DFT results

Task: estimate the DD-PBE0 on HSE06 geometries result for a Cu substitutional in c-Si (charge 0, spin 1/2, about Cs symmetry, nucleus: Si with 4 Si at 2.35 to 2.36 Å, 3.86 Å from the atom with the most spin, mean of 2 alike) (remark: not the lowest state that a search found; not HSE06's ground state; may be spin-contaminated; sensitive to the k-mesh; the isotropic part lacks core polarization).
Answer: isotropic ²⁹Si hyperfine coupling a -12.2 MHz and axial ²⁹Si hyperfine coupling b (A∥ = a + 2b) -4.04 MHz